r²SCAN+rVV10 run on monoclinic Y₅BiSe₅ [C2/m] finished: mean Bader atomic volume of yttrium = 16.0 Å³, mean Bader atomic volume of bismuth = 39.7 Å³, mean Bader atomic volume of selenium = 35.6 Å³
DFT (r2SCAN) run on triclinic Sr₂Ca₁₃ [P1̄] finished: mean Bader atomic volume of strontium = 34.0 Å³, mean Bader atomic volume of calcium = 46.4 Å³
DFT (r2SCAN) run on rhombohedral Y₈GeSe₃S₄ [R3̄m] finished: mean Bader atomic volume of yttrium = 15.7 Å³, mean Bader atomic volume of germanium = 32.9 Å³, mean Bader atomic volume of selenium = 31.3 Å³, mean Bader atomic volume of sulfur = 27.8 Å³
r²SCAN+rVV10 run on orthorhombic PdI₂Br [Pmmn] finished: mean Bader atomic volume of palladium = 16.7 Å³, mean Bader atomic volume of iodine = 35.5 Å³, mean Bader atomic volume of bromine = 30.6 Å³
r²SCAN+rVV10 run on orthorhombic AuICl₂ [Pnma] finished: mean Bader atomic volume of gold = 24.1 Å³, mean Bader atomic volume of iodine = 35.8 Å³, mean Bader atomic volume of chlorine = 28.6 Å³
DFT (r2SCAN) run on tetragonal Sc₄MgHf [P4/mmm] finished: mean Bader atomic volume of scandium = 20.1 Å³, mean Bader atomic volume of magnesium = 28.3 Å³, mean Bader atomic volume of hafnium = 35.3 Å³
DFT (r2SCAN) run on HfZn4 [Imma] finished: mean Bader atomic volume of hafnium = 15.0 Å³, mean Bader atomic volume of zinc = 15.7 Å³
DFT (r2SCAN) run on rhombohedral Ca₂Pt₃Ga [R3̄m] finished: mean Bader atomic volume of calcium = 12.8 Å³, mean Bader atomic volume of platinum = 23.6 Å³, mean Bader atomic volume of gallium = 14.5 Å³